At the r²SCAN+rVV10 level, the (101) surface of CaSbAs2 (P-1) shows a work function of 4.71 eV.

At the DFT (PBEsol) level, the (001) face of calcium nickel cobalt nitride (Ca2NiCoN2) (P4_2/mnm) shows a work function of 1.87 eV.

According to r2SCAN meta-GGA, the (211) face of intermetallic V3Sn (Pm-3n) has a work function of 4.22 eV.

According to r2SCAN meta-GGA, the (201) face of intermetallic Ti4VNi2Cu (P4/mmm) has a work function of 4.13 eV.

At the r2SCAN meta-GGA level, the (20-1) face of magnesium manganese carbide (Mg2Mn2C3) (C2/m) shows a work function of 3.41 eV.

At the r²SCAN+rVV10 level, the (001) face of intermetallic ScHg2Sn (Cmcm) shows a work function of 4.22 eV.

At the r²SCAN+rVV10 level, the (100) face of iron germanide (Fe7Ge) (C2/m) shows a work function of 4.05 eV.

At the r2SCAN meta-GGA level, the (114) face of intermetallic FePt2Cu (I4/mmm) shows a work function of 4.52 eV.

According to r2SCAN meta-GGA, the (01-18) face of intermetallic Mn2Fe2Co (R-3m) has a work function of 3.96 eV.

According to r2SCAN meta-GGA, the (130) face of Nb3SiC (Cmcm) has a work function of 4.33 eV.

According to r2SCAN meta-GGA, the (001) face of intermetallic Ni3CuAl4 (P4/mmm) (spin-restricted) has a work function of 4.60 eV.

At the r2SCAN meta-GGA level, the (0001) face of intermetallic Hf2Mn3Al (R-3m) shows a work function of 3.85 eV.

According to r2SCAN meta-GGA, the (211) face of intermetallic HfRu3 (Pm-3m) has a work function of 4.29 eV.

According to r2SCAN meta-GGA, the (40-1) surface of V8GaC4 (C2/m) has a work function of 3.98 eV.

At the r2SCAN meta-GGA level, the (001) face of intermetallic MnAl2 (C2/c) shows a work function of 4.25 eV.

At the r2SCAN meta-GGA level, the (110) face of lithium cobalt manganese sulfide (LiCoMn2S4) (I-42m) shows a work function of 5.64 eV.

According to r²SCAN+D4, the (01-12) face of As2PoSe2 (R-3m) has a work function of 4.60 eV.

At the r2SCAN meta-GGA level, the (10-10) surface of C14 HfFe2 (P63/mmc) shows a work function of 3.93 eV.

According to r2SCAN meta-GGA, the (310) face of intermetallic TcMn2Os (P4/mmm) has a work function of 4.11 eV.

At the r2SCAN meta-GGA level, the (101) face of tungsten manganese boride (WMnB) (Fmmm) shows a work function of 3.82 eV.

According to r2SCAN meta-GGA, the (111) face of manganese carbide (Mn2C) (Pnnm) has a work function of 4.31 eV.

At the r2SCAN meta-GGA level, the (100) face of sodium nickel oxide (NaNi4O8) (C2/m) shows a work function of 6.01 eV.

At the r2SCAN meta-GGA level, the (201) surface of TcRu3 (Pmmn) shows a work function of 4.65 eV.

At the r2SCAN meta-GGA level, the (031) face of intermetallic Mn4Al11 (P-1) shows a work function of 4.16 eV.